Simulation summary

LaSF [P63/mmc]
functional: r²SCAN
net spin moment: 0.0 μ_B/atom

rubidium hafnium chloride RbHf4Cl5 [P2/c]
functional: r2SCAN+rVV10
area-weighted mean surface energy from the Wulff construction: 0.28 J m-2
percentage of total facet area from the dominant form in the equilibrium morphology: 80 %
Wulff shape flatness: 7.18
elongation of the Wulff shape: 1.05
sphericity (Wulff construction): 0.51
E_f of a 5 nm nanoparticle: -1.539 eV per atom

LiZnSiPN4 [I-4]
functional: r²SCAN
mass density: 4.00 g/cc
energy relative to the most stable decomposition products: 7 meV per atom
crystal binding energy relative to isolated atoms: 4.75 eV per atom

TlIn2Ga2O6(AsO4) [R-3]
functional: r2SCAN+rVV10
B_0: 160 GPa

strontium bismuth telluride Sr4Bi2Te [I-42d]
functional: r2SCAN+rVV10
calculated E_g: 1.5 eV

KZn7Pd7NbF48 [P1]
functional: GGA-PBEsol
volume per atom: 13 A^3/atom

BaLaPt4 intermetallic [F-43m]
functional: r²SCAN
B_0: 135 GPa

Pt4Sn intermetallic [P4/m]
functional: r²SCAN
B_0: 231 GPa

rubidium lanthanum cobalt germanide Rb2LaCo4Ge4 [I4/mmm]
functional: r2SCAN+rVV10
mass density: 5.12 g/cc
crystal binding energy relative to isolated atoms: 4.07 eV per atom
N(E_F): 0.561 per eV per atom

potassium molybdenum oxide K2Mo3O10 [C2/c]
functional: r²SCAN
formation enthalpy: -2.2 eV per atom

Y2GeSi [P21/m], (10-1) surface
functional: r²SCAN
E_vac − E_F: 2.4 eV

CaHf(CN2)3 [R3c]
functional: HSE
calculated E_g (direct): 4.80 eV
mass density: 3.33 g/cc
energy relative to the most stable decomposition products: 17 meV per atom

MgTi2CN2 [P-3m1]
functional: r²SCAN
shear modulus μ: 177 GPa
E: 423 GPa

(110)-oriented Hg8GaGe2AsTe16 surface [P-4]
functional: r2SCAN+rVV10
surface formation energy: 0.4 J m-2

CuZn19SnGe19N40 [P1], point defect V_N (q = 0), μ_N at the N-rich limit
functional: r²SCAN
formation enthalpy: 0.6 eV

Ga4Sb3As [P-43m], (110) surface
functional: r2SCAN+rVV10
surface formation energy: 0.7 J m-2